First-principles data

r2SCAN meta-GGA predicts that a pair of substitutional Al and Ti atoms on the Cu sublattice of copper (No. 225) (108-site supercell, 2.72 Å apart, on lattice sites 2.53 Å apart, sharing 4 host neighbours) has a change in relaxation volume upon pair formation of 0.6 Å³, a largest displacement among the host lattice atoms of 0.08 Å, a net Bader charge of aluminum of 1.58 e, a nearest Al–Cu separation of 2.47 Å, an offset Δr(Al) from the lattice site of 0.10 Å and a net Bader charge of titanium of 1.34 e.

r2SCAN+rVV10 gives La/F co-substituted polar orthorhombic ZrO₂, La at 3.12% of the cation sublattice and F at 1.56% of the anion sublattice (stress-free, one quasi-random Zr31LaO63F cell, uniform polarization reversal with the polar and spacer layers swapping roles) (remark: this method missed its lab check; real films switch at far lower fields) an Ec,int from the path's maximum slope, forward direction of 9.8 MV/cm and an intrinsic coercive field for backward switching, from the steepest slope of the energy path of 8.3 MV/cm.

harmonic transition-state theory on r2SCAN+rVV10//rev-vdW-DF2 gives the reaction Ti(CH3NCH2)(N(CH3)2)3* → Ti(N(CH3)2)3* + CH3NCH2* on Al-terminated Al3Ti(110) (remark: the same calculation in rev-vdW-DF2 missed its lab check on barriers; the barrier may be too low, as DFT didn't follow the whole path) a log10 of the rate constant of the forward reaction in s⁻¹ at 200 °C of 5.7, a log10 of the rate constant of the forward reaction in s⁻¹ at 300 °C of 6.9, a log10 of the rate constant of the forward reaction in s⁻¹ at 400 °C of 7.7 and a 300 °C reverse rate constant per site at unit coverages, log10(k/s⁻¹) of 1.1.

HSE06-D3(BJ)//r2SCAN+rVV10 predicts that the reaction hexyne → C6H9* + H* (by C-H scission; hexyne = 3-hexyne) on OH-terminated a-MoO₃ (4.1 OH/nm²) as a model for molybdenum native oxide (1.46 nm² cell) (remark: not checked against measurements; one patch of a glass that a learned potential made) has an energy change of reaction from isolated reactants to adsorbed products of -1.49 eV.

r2SCAN+rVV10 predicts that an O atom (bonded to C, and to Al of the surface) of intact adsorbed acetic acid on clean (0001) face of Al₂O₃ in the alpha phase (coverage 0.73 per nm²) (remark: at best metastable, as a reacted form is lower) has an O–C bond length of 1.24 Å, an O–Al bond length to the surface of 1.87 Å and a height along the surface normal, measured from the adsorbate-free slab's topmost heavy atom of 2.2 Å.

HSE06 hybrid DFT gives H interstitial near the amorphous HfO₂/amorphous In₂O₃ interface (5.4 Å into the amorphous HfO2 from interface 2, bonded to 1 O at charge +1, bonded to 2 Hf at charge -1) (remark: one site in one model; a metastable level; this method missed its lab check; includes rebonding) a mass-weighted distortion ΔQ (0/-1) of 18.3 amu^½ Å.

rev-vdW-DF2 gives an ordered monolayer of the phosphonic acid C12H11O3P (R-PO(OH)2 → RPO3H* + H*, R = biphenyl-4-yl, H* on a surface anion) on bare m-HfO₂(1̄11) surface (2.29 molecules per nm², 1 per cell) an average number of bonds anchoring the adsorbate to the surface of 2 per molecule and an average O(molecule)–Hf(surface) bond distance of 2.12 Å.

r2SCAN meta-GGA predicts that an interstitial hydrogen atom neighboring a silicon substitutional on boron in hexagonal boron nitride (at the measured lattice, charge 0, C3v symmetry, atom: the defect's H, with 1 Si as neighbours) has an on-site IFC along the stiffest principal axis (rest of the lattice fixed) of 23.2 eV/Å², a middle eigenvalue of the on-site force-constant matrix with all other atoms held fixed of 2.31 eV/Å², an on-site IFC (softest axis, other atoms fixed) of 2.29 eV/Å² and an EZP(H) − EZP(D) in the harmonic approximation of 72 meV.

harmonic transition-state theory on RPBE//rev-vdW-DF2 gives the reaction NH2NH* → NH2* + NH* on W(110) a log10 of the rate constant of the forward reaction in s⁻¹ at 200 °C of 10.3, a log10 of the rate constant of the forward reaction in s⁻¹ at 300 °C of 10.9, a log10 of the rate constant of the forward reaction in s⁻¹ at 400 °C of 11.4 and a 300 °C reverse rate constant per site at unit coverages, log10(k/s⁻¹) of -10.8.

r2SCAN+rVV10 predicts that an Al atom (in C9H23Al2O2; bonded to 2 O and 2 C) of the adsorbed product of the step O-SiMe3* + [AlMe2(OiPr)]2 → O-Al2Me3(OiPr)2* + SiMe4 (earlier: SiMe3(NMe2) binds at O-H and loses NMe2 as HNMe2) on α-cristobalite SiO2(101) with 4.9 single silanols per nm² (coverage 0.61 per nm²) (remark: the product may have lower forms) has a min. Al-O bond distance of 1.85 Å, a largest bonded Al–O distance of 1.86 Å, a min. Al-C bond distance of 1.95 Å, a largest bonded Al–C distance of 1.96 Å and a height along the surface normal, measured from the adsorbate-free slab's topmost heavy atom of 2.7 Å.

HISS predicts that an O₂ molecule at an interstitial site in amorphous InGaZnO with an In:Ga:Zn ratio of 4:1:1 (at a site beside a void where it rests at charge 0 as a triplet O2 molecule, with O bonded to Zn at 2.33 Å, and O bonded to no metal) (remark: a learned potential made the glass; not checked against measurements, and a related check on crystals missed; one site in one model) has an effective correlation energy U of -0.05 eV.

scalar-relativistic r2SCAN gives an isolated neutral P–Ta atom pair (lowest electronic state found) a HOMO energy at 2 Å of -5.40 eV.

optB88-vdW//rev-vdW-DF2 gives scission of SiHF₂* into SiF₂* and H* on the (011) face of IrSi terminated by Si (axes b < a < c) (remark: not checked against measurements) a reaction energy with each species adsorbed separately of -0.25 eV.

r2SCAN+rVV10 predicts that the etch step (*Si)GeHCl2 → *SiCl + GeHCl(g) (GeHCl leaving) on Si(111) with one H on each top Si atom (1.15 nm² cell) has a change in zero-point energy from initial state to transition state of -0.04 eV and a ZPE correction to ΔEr to the separated products of -0.08 eV.

PW6B95-D3(BJ)//ωB97X-D3(BJ) predicts that the gas-phase reaction Si(CH3)2(N(CH3)2)2 + Si(OH)(NH2)3 → Si(CH3)2(N(CH3)2)(OSi(NH2)3) + HN(CH3)2 (second reactant: a molecular model of a silanol on nitride; surface modeled: silicon nitride) (remark: not checked against measurements) has an enthalpy change from reactants to products at 298 K of -69.6 kJ/mol.

LC-ωPBE-D3(BJ)/SMD//B3LYP-D4 with no outer waters predicts that the aqueous conversion of [Sn(H2O)6]⁴⁺ (octahedral, singlet) to [Sn(H2O)7]⁴⁺ (capped trigonal prismatic, singlet) (balanced by liquid water) (remark: not checked against measurements) has a standard free energy change ΔG° at 25 °C of 16.9 kJ/mol.

HSE06//r2SCAN+rVV10 predicts that a rearranged hexagonal La₂O₃(0001) surface, hydroxylated with OH groups, with 2.5 Br/nm² substituted one-for-one for OH (1.20 nm² cell) (remark: a rebuilt layer, which a real surface needn't reach) has a highest occupied energy level in the top half of the slab with respect to vacuum of -6.68 eV and an E_LUMO − E_vac for the upper half of the slab of -1.40 eV.

HSE06 hybrid DFT predicts that interstitial copper diffusion in zinc(II) oxide (path: the lowest for long-range travel within one plane, charge +1) (remark: not checked against measurements) has a migration energy of 0.36 eV.

RPBE//rev-vdW-DF2 predicts that the reaction Ta((CH3)3CN)(N(CH3)2)3* → Ta((CH3)3CN)(CH3NCH2)(N(CH3)2)2* + H* on N-terminated ε-TaN(10-11) has a forward barrier Ea,fwd, referenced to the adsorbed reactant of 0.37 eV and a transition-state energy relative to the gas-phase reactant of -0.68 eV.

binary-encounter-Bethe (BEB) theory on Hartree-Fock orbitals with an ωB97M-V threshold gives gaseous GeH2Cl2 (name: dichlorogermane) (remark: not checked against measurements) a peak position of the electron-impact ionization cross section of 68 eV.

LDA on r2SCAN+rVV10 geometries gives an Sc_Al–V_N pair at the 180° domain wall lying in the (213̄0) plane of wurtzite AlN (an IDB* with a kink every 2½ cells, whose step moves those kinks, charge +1, defect at (0.333, 0.667, 0) and (0.333, 0.667, -0.5) of the non-polar parent's cell, one defect per 82 Å² of wall) (remark: not checked against measurements; uncorrected for its images' field, which can attract the wall) a defect binding energy at the domain wall, where positive values favour binding of 0.291 eV and a defect energy offset between the two domains, magnitude of 0.189 eV.

B2GP-PLYP-D3(BJ)//ωB97X-D3(BJ) gives gaseous Ir(C5Me5) (name: (pentamethylcyclopentadienyl)iridium) (remark: not checked against measurements; a ground state's spin is unsure) a vertical ionisation energy (VIE) of 5.70 eV, an AIE of 5.58 eV, an E(neutral) − E(anion) with both at the neutral equilibrium geometry of 0.73 eV and an adiabatic electron affinity (EA_a) of 0.85 eV.

ωB97M-V/SMD//B3LYP-D4 predicts that the second transition state in the aqueous cleavage of the Si-N bond of Si(OH)2-NH in the ring Si(OH)2NH(SiH2NH)2 (a cluster model of silicon nitride) by acid hydrolysis with H3O⁺ (3 further explicit waters, etchant at 1 mol/L, associative path; at this point: 2 H transfers) has a WBI of the Si–N bond to the leaving group of 0.39, an IAO net charge q(Si) of the central atom of 1.81 e and a partial charge on the leaving nitrogen from intrinsic atomic orbital analysis of -0.94 e.

HSE06 on r2SCAN+rVV10 geometries gives brookite TiO2 with 1 Al for Ti and 1 P for Ti in 8 formula units (lowest arrangement found, stress-free) (remark: the same calculation in r2SCAN+rVV10 missed its lab check; the brookite cell is partly reconstructed; these methods wrongly put other TiO2 phases below rutile; the brookite cell's phonons weren't tested) an energy with the rutile phase taken as zero of -62.2 meV per formula unit.

DFT-LDA gives a bilayer of α-In2Se3-type Ga2Se3 (fourfold side up) on α-In2Se3-type Ga2Se3 (fourfold side down) in AbBcA CaBbC stacking (sites lettered from the bottom, anions in capitals) (remark: not checked against measurements) an energy of the valence band top measured from the vacuum level above of -4.919 eV and a conduction band minimum relative to the top vacuum level of -4.118 eV.

ωB97M-V//ωB97X-D3(BJ) gives gaseous CHFBr2 (name: dibromofluoromethane) a positive-ion energy change on relaxing from the neutral's geometry (ion undergoes rearrangement) of -0.45 eV.

PBEsol ΔSCF on r2SCAN+rVV10 geometries gives a C atom (in CH3; bonded to 3 H, and to 3 Ru of the surface) of reacted SiMe3(OEt) (split into C4H11OSi (on Ru) and CH3 (on Ru)) on bare Ru(0001) slab (coverage 0.99 per nm²) (remark: not checked against measurements; other products may be lower) a core-level C 1s binding-energy shift (relative to C bonded to 3 H and Si in gaseous SiMe3(OEt), after adding the adsorbate-free surface's work function) of -0.40 eV.

HSE06 on r2SCAN geometries predicts that an O atom (bonded to 1 In, 1 Ga and 1 Zn at 1.92 to 2.17 Å) in low-density a-InGaZnO₄ model with ρ = 5.24 g·cm⁻³ (defect-free, quenched sample 2) (remark: such values missed their lab check; a learned potential made the glass) has a ¹⁷O C_Q of 3.89 MHz.

HSE06 hybrid DFT gives missing O atom near the interface of amorphous ZrO₂ with amorphous Al₂O₃ (0.1 Å into the amorphous Al2O3 from interface 1, at a site bonded to 1 Al + 2 Zr) (remark: one site in one model; the glass itself may hold the carrier; the defect moves or rebonds away from this site; a lower structure may be missing; this method missed its lab check; includes rebonding) an E − EV of amorphous ZrO₂ for the vertical +1 → +2 transition of 3.19 eV, a lattice relaxation energy following the vertical +1 → +2 transition of 1.31 eV and a mass-weighted distortion ΔQ (+2/+1) of 8.5 amu^½ Å.

rev-vdW-DF2 gives the elementary step CH₂CH* → C₂H₂* + H* at the Al/Rh-terminated (110) surface of RhAl a C–H distance in the transition state, breaking bond of 1.61 Å, a rigid-slab imaginary frequency at the first-order saddle point, given as a positive number of 741 cm⁻¹, a Bader charge on the adsorbate in the transition state (net) of -0.92 e and a ZPE correction to Ea,fwd of -0.13 eV.

scalar-relativistic CCSD(T) gives an isolated pair of neutral Ar and As atoms (lowest electronic state found, relative to the separate atoms) (remark: not checked against measurements) a V(r = 1.5 Å) of 15.28 eV, a V(r = 1.6 Å) of 10.63 eV, a V(r = 1.8 Å) of 5.536 eV, a V(r = 2 Å) of 3.302 eV, a V(r = 2.2 Å) of 2.327 eV and a V(r = 2.4 Å) of 1.496 eV.

harmonic transition-state theory on rev-vdW-DF2 predicts that NiSi(111), Ni/Si-terminated: cyclo[C(CH₂CH₃)(SiI₃)CHCHCHCH]* → cyclo[C(CH₂CH₃)(SiI₂)CHCHCHCH]* + I* (remark: this method missed its lab check on barriers; the barrier may be too low, as DFT didn't follow the whole path) has a log10 of the rate constant of the forward reaction in s⁻¹ at 200 °C of 7.1, a log10 of the rate constant of the forward reaction in s⁻¹ at 300 °C of 8.2, a log10 of the rate constant of the forward reaction in s⁻¹ at 400 °C of 9.0, a 300 °C reverse rate constant per site at unit coverages, log10(k/s⁻¹) of -7.9 and a log10 of the reactive sticking probability at 300 °C of 0.0.